DFT results

With harmonic transition-state theory on optB88-vdW//rev-vdW-DF2, we obtain for the decomposition of surface-bound CH₃CH(CH₃)OH to surface-bound CH₃CH(CH₂)OH and H on Ru(0001) with 2.9 coadsorbed PF₃ per nm² (supercell area of 1.02 nm²) (remark: the same calculation in rev-vdW-DF2 missed its lab check on clean surfaces' barriers; any barrier to entering the layer is left out; may be too fast, as any rise to the separated fragments isn't counted) a log10 γ (reaction probability per gas-phase collision with the surface, no blocking by the layer, 300 °C) of -0.1.